First-principles data

Si vacancy with added 2 H near the interface of SiO2 on the polar faces of 4H-SiC, 0.7 Å from the SiO2/4H-SiC(0001) Si-face interface (interface 1), on the 4H-SiC side | TASK (remark: one site in one model; one charge is only metastable; the passivant doesn't stay bonded at the defect; the defect moves or rebonds away from this site; includes a wider rearrangement of the stack; its depth differs with its charge; a broken-symmetry spin state; the same calculation in HSE06 missed its lab check) | +4/0 CTL referenced to the 4H-SiC VBM: -0.61 eV | +2/0 CTL referenced to the 4H-SiC VBM: -1.53 eV